First-principles data

Formula & Space group & Case & Functional & Remark & Result \\
\hline
Al$_{2}$GaP$_{3}$ & P3m1, #156 & under an applied pressure of 2 GPa & GGA-PBEsol & without LO-TO splitting & highest Γ-point phonon frequency 453 cm^-1 \\
Sn$_{3}$HgPb$_{2}$Se$_{6}$ & C2/m, #12 & -2% axial strain in the [010] direction & r²SCAN & - & unit-cell parameter a 18.57 Å; lattice parameter b 4.246 Å; lattice constant c 8.823 Å; ρ 7.159 g/cm^3; mean distance to the closest neighbouring atom 2.813 Å; shortest Sn–neighbor distance in the first coordination shell 2.723 Å \\
CuIrHf$_{2}$ & Fm$\bar{3}$m, #225 & same cell size and shape as Hf$_{2}$FeCu & r²SCAN & - & wavenumber of the lowest-lying optical phonon at the Brillouin zone centre (negative if imaginary) 91.05 cm^-1 \\
VMoTe$_{4}$ & P$\bar{6}$m2, #187 & -3% axial strain in the [1$\bar{1}$00] direction & rVV10 & - & wavenumber of the lowest-lying optical phonon at the Brillouin zone centre (negative if imaginary) 21.29 cm^-1 \\